formula & symmetry & measured & functional & bulk modulus B [GPa] \\
\hline
MnFeGe4 & I422, #97 & - & MACE-MPA-0 (machine-learned potential) & 90 \\
Co4MnW3P4 & Pm, #6 & - & MACE-MPA-0 (machine-learned potential) & 213 \\
In2GaP2Sb & P3m1, #156 & - & PBEsol & 58 \\
HgZnSnSe2S2 & C2, #5 & - & PET-OMAD-S (machine-learned potential) & 31 \\
TaWGe2Si2 & Amm2, #38 & - & PET-MAD-S 1.6 (machine-learned potential) & 164 \\
Pb4Te3Se & Pm-3m, #221 & - & GFN1-xTB (tight binding) & 95 \\
Ga4AlP5 & R3m, #160 & - & PET-MAD-S 1.6+D3(BJ) (machine-learned potential) & 82 \\
Ge2SSe & P21/m, #11 & - & LDA & 43 \\
rock salt lead selenide & - & bulk modulus = 54.1 GPa (298 K) & LDA & 60 \\
ScGa2In3N6 & C2/m & - & PBEsol & 196 \\
Mg2ZnHgSeTe3 & Pm, #6 & - & PBEsol & 42 \\
Al2NP & R3m & - & PBE & 109 \\
TiNb3 & Fm-3m, #225 & - & MACE-MPA-0 (machine-learned potential) & 133 \\
InGaAlAs3 & P3m1, #156 & - & PET-OMat-S (machine-learned potential) & 57 \\
VNiSi & F-43m, #216 & - & PET-OMat-S (machine-learned potential) & 158 \\
ZrHfGeSiO8 & Pmmm, #47 & - & SevenNet-0 (machine-learned potential) & 214 \\